DFT results

Calculations on transition state 2 for aqueous-phase rupture of the Sc–O bond by HF plus H3O⁺ in a Sc(OH)F(H2O)-OSc(OH)2(H2O) cluster representing Sc2O3 (3 further explicit waters, etchant at 1 mol/L, its parts already together, a path on which the metal first binds the new group; at this point: Sc-O breaks) with ωB97M-V/SMD//B3LYP-D4 yield a Wiberg bond order between the central Sc and the leaving O of 0.10.